crystal & space group & system & method & average DOS within approximately ±0.4 eV of the Fermi level [states/eV per atom] \\
\hline
PdHf$_2$ & No. 227 & neutral hafnium vacancy (6-fold site), 24-atom cell & DFT (LDA) & 1.190 \\